Computed values

G0W0@r2SCAN predicts that BiSbTe3 [No. 160] has a theoretical G0W0 band gap of 0.66 eV.

G0W0@r2SCAN predicts that MgAl2GeN4 [Pmn21] has a theoretical G0W0 band gap of 5.52 eV.

G0W0@r2SCAN predicts that PrTaO4 (praseodymium tantalum oxide) [No. 14] (remark: 4f levels left out) has a theoretical G0W0 band gap of 5.59 eV.

G0W0@r2SCAN gives Sc2In4O9 [P-3c1] a theoretical G0W0 band gap of 4.36 eV.